Simulation summary

Calculations on ordered Mg0.5Cd0.5O (R3m) (+2.4% biaxial strain in the (0001) plane) with PET-OMat-S (machine-learned potential) yield a directionally averaged lattice thermal conductivity κL at room temperature of 20.69 W m-1 K-1, a κ_lat ⊥ c at room temperature of 23.19 W m-1 K-1, a lattice contribution to the c-axis thermal conductivity at room temperature of 15.69 W m-1 K-1 and a Tr(κL)/3 at room temperature with zero isotopic mass variance of 22.19 W m-1 K-1.